tetragonal CaGaRh2Si [P4/nmm, no. 129] / DFT-r2SCAN / average QTAIM charge of Ca 1.43 e / average QTAIM charge of Rh -1.16 e / average QTAIM charge of Ga 0.26 e / average QTAIM charge of Si 0.63 e